## ordered GaP0.4As0.2Sb0.4 (space group R3m, rhombohedral)
MACE-MPA-0 (machine-learned potential) results
volume: 24.8 Å³ per atom

## Be1 Mg3 Te4 (space group P-43m, cubic)
MACE-MPA-0 (machine-learned potential) results
volume: 31.0 Å³ per atom

## Ga1 Ti1 Zr2 (space group P4/mmm, tetragonal)
r2SCAN results
volume: 19.1 Å³ per atom

## Ag2Au (space group I4/mmm), +1% biaxial strain in the (001) plane
PBEsol results
volume: 16.8 Å³ per atom

## Cl2 F1 Na1 (space group P4/mmm, tetragonal)
r2SCAN results
volume: 20.3 Å³ per atom

## Zr6RuAlC4 (space group P-6m2)
PET-MAD-S 1.6 (machine-learned potential) results
volume: 15.4 Å³ per atom

## Ag2 P4 Sr1 (space group I4/mmm, tetragonal)
r2SCAN results
volume: 21.9 Å³ per atom

## In1 Mg1 Y1 Zn2 (space group F222, orthorhombic)
r2SCAN+SOC results
volume: 20.8 Å³ per atom